HSE06 on r²SCAN+rVV10 geometries run on Pca2_1 ZrO2 (001) slab in vacuum (6 cation layers), c as the polar axis, each termination takes up 1 HCl per cell of area 27 Å², terminations named for their as-cleaved polarity (remark: not checked against measurements; the film left that phase as it relaxed, and what it became depends on the search; rough, as the bare film leaves this phase) finished: energy change from the bare film (per HCl taken up, negative if favorable) = -1.771 eV
LDA on r²SCAN+rVV10 geometries run on a free-standing (100) film of 8 cation layers cut from tetragonal (P42/nmc) Hf0.5Zr0.5O2, indexed on a 3.6 × 3.6 × 5.2 Å cell, Hf and Zr in alternate planes, with 1 × (O replaced by 2 Cl) on each face per 37 Å² cell (remark: not checked against measurements; the bare film is only metastable) finished: energy change from the bare film (per O replaced by 2 Cl, taking up HCl and giving off H2O, negative if favorable) = -2.920 eV
one-shot HSE06 on r²SCAN+rVV10 orbitals and geometries run on slab model of the antipolar orthorhombic Pbca HfO2 (100) surface (free-standing, 6 cation layers), Miller indices referred to a 10.0 × 5.2 × 5.0 Å cell, 1 NH3 adsorbed per 26 Å² surface cell on each side (remark: not checked against measurements; the bare film is only metastable) finished: energy change from the bare film (per NH3 taken up, negative if favorable) = -1.432 eV
r²SCAN on r²SCAN+rVV10 geometries run on free-standing θ-Al2O3(001) slab (C2/m) with 6 cation layers, 2×1 slab supercell, top and bottom each binding 2 HF per 34 Å² cell, (hkl) in the 11.8 × 2.9 × 5.6 Å setting (remark: not checked against measurements) finished: energy change from the bare film (per HF taken up, negative if favorable) = -3.045 eV